Task: estimate the r²SCAN result for TiTa2Au in P4mm.
Answer: ε′(633 nm) -2.1 and Im(ε) at 633 nm 19

Q: What does r²SCAN give for BaYGa in P4/nmm?
A: The free-carrier plasma frequency is 0.75 eV, the Fermi velocity v_F (rms) is 2.01 ×10⁵ m/s, the product of electrical resistivity ρ and carrier mean free path λ is 198 ×10⁻¹⁶ Ω m², the minimum plasma frequency is 0.72 eV, the maximum Drude plasma frequency is 0.81 eV and the resistivity × MFP along the best axis is 196 ×10⁻¹⁶ Ω m².

Experiment gives LiTaO3 (R3c) a refractive index of 2.176 (single crystal, in the basal plane, n0) and a refractive index of 2.18 (at 550 nm, along c, 300 K).
Task: estimate the r2SCAN shifted to the HSE06 gap result for lithium metatantalate in R3m.
Answer: refractive index at 589 nm (E ⊥ c) 2.05 and refractive index for 589 nm light polarised parallel to the c-axis 1.97

Task: estimate the r2SCAN+rVV10 result for BaSeS3 in Pnma.
Answer: E above hull 35 meV per atom, cohesive energy (E_coh) 3.85 eV/atom and mass density 3.94 g/cm3